DFT results

Compound  Space group  Method  Remark  Formation energy per atom [eV/atom]
ordered AgI$_{0.25}$Cl$_{0.75}$  Pm$\bar{3}$m  r2SCAN  -  -0.56
IrV$_{4}$  C2/m  HSE06  -  -0.43
K2NaNbO4  I-4  WC  doubtful: it includes the strain energy of another functional's geometry  -2.21
HfPtNiZn  F-43m  PET-OMat-S (machine-learned potential)  -  -0.66
YTiBr2Cl4  P1  LDA  doubtful: it includes the strain energy of another functional's geometry  -2.01
Al$_{2}$Au$_{2}$SeTe$_{3}$  P3m1  rVV10  -  -0.14
AgGaO$_{8}$Se$_{2}$  C2/m  MS2  doubtful: it includes the strain energy of another functional's geometry  -0.88
Ca3SeSiC2  Cmmm  r2SCAN  -  -0.38
Pb$_{6}$S$_{5}$Se  P$\bar{3}$m1  PBEsol  -  -0.56
AlLiS$_{2}$  P$\bar{4}$m2  r2SCAN  -  -1.47
AlCuZn$_{2}$  Pmm2  optB88-vdW  -  -0.03
CMo$_{3}$N$_{3}$Zr  Amm2  rSCAN  doubtful: it includes the strain energy of another functional's geometry  -0.59
Ru$_{3}$V  Pm$\bar{3}$m  r2SCAN  -  -0.09
Al$_{2}$As$_{3}$In$_{2}$Sb  R3m  MS1  -  -0.33
Ca3Mg2Cu2As4  P-3m1  WC  doubtful: it includes the strain energy of another functional's geometry  -0.88
CdSc$_{4}$Sn$_{4}$Zn$_{3}$  Imm2  r2SCAN  -  -0.43
Sn3GeSi2  P-1  PET-MAD-S 1.6 (machine-learned potential)  -  0.11
Ag$_{2}$AuS$_{4}$TiTl  P$\bar{4}$2m  vdW-DF-cx  -  -0.53
CoCsS$_{2}$  Immm  BEEF-vdW  doubtful: it includes the strain energy of another functional's geometry  -0.73
BCaPPt$_{2}$  I4mm  HSE06  -  -0.70
AgIn$_{2}$PS$_{2}$  I$\bar{4}$m2  PET-MAD-S 1.6 (machine-learned potential)  -  -0.51
Sn3Pb5  P-43m  MS1  -  0.12
Ru$_{2}$TaW$_{3}$  Cmm2  PET-MAD-S 1.6 (machine-learned potential)  -  0.09
AuTiZn$_{4}$  P6/mmm  SevenNet-0 (machine-learned potential)  -  -0.27
BaLuTe$_{2}$  P4/mmm  HSE06  doubtful: it includes the strain energy of another functional's geometry  -1.42
Cl$_{2}$HfI$_{4}$K$_{2}$  C2/m  HSE06  -  -1.65
Ag$_{3}$Se$_{2}$Te$_{4}$Tl$_{3}$  C2/m  r²SCAN+SOC  doubtful: it includes the strain energy of another functional's geometry  -0.13
MgCu3B  Amm2  MACE-MPA-0 (machine-learned potential)  -  0.18
CdF$_{6}$NaRb  P312  LDA  doubtful: it relaxed to a cell whose proportions differ from the given one's by over 8%  -2.10
CdCuFTe  P4/nmm  PET-MAD-S 1.6 (machine-learned potential)  -  -0.97
Ca4SnAs  P4/mmm  PET-OMat-S (machine-learned potential)  -  -0.76
LiTiPdAl  F-43m  HSE06  doubtful: it includes the strain energy of another functional's geometry  -0.66